DFT results

Within GGA-PBEsol, PdCo2Sn4 (space group R-3m) is found to have a bulk modulus B0 of 121 GPa.
LaCoP (space group I4_1md) was studied in PET-OMat-S (machine-learned potential), where its bulk modulus B0 equals 104 GPa.
ordered NaBr0.75I0.25 (space group Pm-3m) was studied in PBE0, where its bulk modulus B0 equals 19 GPa.
Within PET-OMat-S (machine-learned potential), YScPdZn (space group Amm2) is found to have a bulk modulus B0 of 75 GPa.
Within GGA-PBEsol, Ti4PdPt3Ge4 (space group P-43m) is found to have a bulk modulus B0 of 162 GPa.
Ge3Si4C7 (space group R3m) was studied in HSE, where its bulk modulus B0 equals 217 GPa.
Within GGA-PBEsol, RbKSe (space group P4/nmm) is found to have a bulk modulus B0 of 16 GPa.
Within PET-OMat-S (machine-learned potential), Cd2ScZn (space group F-43m) is found to have a bulk modulus B0 of 64 GPa.
Within PET-OMAD-S (machine-learned potential), tetragonal Bi2Pd is found to have a bulk modulus B0 of 55 GPa.
Within MACE-MPA-0 (machine-learned potential), Pb6S5Se (space group P-3m1) is found to have a bulk modulus B0 of 49 GPa.
Within PET-OMAD-S (machine-learned potential), ScCu2Ga (space group P4/mmm) is found to have a bulk modulus B0 of 95 GPa.
Within GGA-PBEsol, In2SnTe (space group I-42d) is found to have a bulk modulus B0 of 36 GPa.
Within GGA-PBEsol, SrScSb (space group I4/mmm) is found to have a bulk modulus B0 of 47 GPa.
ScZr3 (space group P-6m2) was studied in PET-OMat-S (machine-learned potential), where its bulk modulus B0 equals 79 GPa.
CaPbGa2O5 (space group Cm) was studied in r²SCAN, where its bulk modulus B0 equals 133 GPa.
Cu2AlGaO4 (space group P-6m2) (superlattice period 2 + 2) was studied in GGA-PBEsol, where its bulk modulus B0 equals 174 GPa.
Within GGA-PBEsol, Hf2TaNbC4 (space group P2/m) is found to have a bulk modulus B0 of 291 GPa.
CaHfSi2O7 (space group C2) was studied in SevenNet-0+D3(BJ) (machine-learned potential), where its bulk modulus B0 equals 137 GPa.
Within PET-OMat-S (machine-learned potential), kesterite copper cadmium germanium sulfide is found to have a bulk modulus B0 of 68 GPa.
Ca2AgO6I (space group R3) was studied in MACE-MPA-0+D3(BJ) (machine-learned potential), where its bulk modulus B0 equals 64 GPa.
Cs4Ba3SrAs2Sb2 (space group Fmm2) was studied in PET-OMAD-S+D3(BJ) (machine-learned potential), where its bulk modulus B0 equals 16 GPa.
Cu2Ga2Te3S (space group C2) was studied in HSE12s, where its bulk modulus B0 equals 56 GPa.
TiNbW2N4 (space group Pmm2) was studied in GGA-PBEsol, where its bulk modulus B0 equals 357 GPa.
PtTe5 (space group P2/m) was studied in PET-OMat-S (machine-learned potential), where its bulk modulus B0 equals 29 GPa.
Cu2Al3GaO8 (space group R-3m) was studied in MACE-MPA-0 (machine-learned potential), where its bulk modulus B0 equals 172 GPa.
Within HSEsol, Co2CuAl (space group Fm-3m) (remark: doubtful) is found to have a bulk modulus B0 of 123 GPa.
Pd5Mn (space group Cmmm) was studied in GGA-PBEsol, where its bulk modulus B0 equals 187 GPa.
Within PET-OMat-S (machine-learned potential), ScTaN2O (space group Pmc2_1) is found to have a bulk modulus B0 of 134 GPa.
Within PET-MAD-S 1.6 (machine-learned potential), Ti6NbAlC4 (space group P-6m2) is found to have a bulk modulus B0 of 163 GPa.
Within PET-OMat-S (machine-learned potential), Sc3Au (space group Pm-3n) is found to have a bulk modulus B0 of 73 GPa.
SrCa2Ga4 (space group Immm) was studied in GGA-PBEsol, where its bulk modulus B0 equals 43 GPa.
Within PET-OMat-S (machine-learned potential), TiNiAs (space group P6_3/mmc) is found to have a bulk modulus B0 of 148 GPa.